## CaHgCl2 (space group R-3m)
r²SCAN results
E_form: -1.98 eV per atom

## Ru6Ge2Si (space group P-6)
HSE results
calculated band-gap energy: 0.00 eV